Computed values

Compound & Space group & Method & Result \\
\hline
Y₂Bi & I4/mmm, No. 139 & r2SCAN+rVV10 & log-log slope of magnetic moment versus volume 2.99; bulk modulus (K) 55.7 GPa \\
La₂Ni₂Ga & P4/mbm, No. 127 & r²SCAN & volume-normalised absorption cross-section of a small spherical particle in water over 400–700 nm 16 μm²/μm³; volume-normalised absorption cross-section of a small spherical particle in water over 700–1350 nm 4.9 μm²/μm³ \\
V₄Mo₃Ru & Pmmm, No. 47 & r²SCAN & Fermi-level density of states 0.50 per eV per atom \\
TaRhGe & Pnma, No. 62 & r²SCAN & volume-normalised absorption cross-section of a small spherical particle in water over 400–700 nm 12 μm²/μm³; volume-normalised absorption cross-section of a small spherical particle in water over 700–1350 nm 3.2 μm²/μm³ \\
IrPdCuGa & F4̄3m, No. 216 & r²SCAN & Ga 4s PDOS per atom integrated over occupied states 1.2; band center ε_4s − E_F of occupied Ga states -7.39 eV; Ga 4p PDOS per atom integrated over occupied states 2.3; band center ε_4p − E_F of occupied Ga states -4.25 eV \\
Cs2Br5Cl12 & C2/m & r2SCAN+rVV10 shifted to the HSE06 gap & refractive index at 589 nm at 4° to the c axis 1.99; refractive index n along [010] at λ = 589 nm 2.14; n(589 nm) nearly ⊥ bc 2.28 \\
HfFe₄Ir & F4̄3m, No. 216 & r²SCAN & volume-normalised absorption cross-section of a small spherical particle in water over 400–700 nm 13 μm²/μm³; volume-normalised absorption cross-section of a small spherical particle in water over 700–1350 nm 3.6 μm²/μm³ \\
ScAuAl & P6̄2c, No. 190 & r²SCAN & real relative permittivity (n² − k²) at 633 nm -0.28; imaginary part of the dielectric constant at a wavelength of 633 nm 21 \\
CaCo2O4 & I41/a & r2SCAN+U & Co 3d PDOS per atom integrated over occupied states 7.0; barycentre of the filled part of the Co 3d band referenced to the valence band edge E_v -3.37 eV; O 2p PDOS per atom integrated over occupied states 5.1; barycentre of the filled part of the O 2p band referenced to the valence band edge E_v -2.62 eV \\
Rb₄GeTcS₆ & P1, No. 1 & HSE06 & computed E_g^dir 2.02 eV \\
CsNaReH₉ & Pnma, No. 62 & r²SCAN & m_e* 2.50 m0 \\
KTl₂Cl₃ & Immm, No. 71 & HSE06 & computed E_g^dir 3.93 eV; computed band gap in the presence of spin-orbit coupling 3.60 eV; computed E_g^dir (with SOC) 3.67 eV \\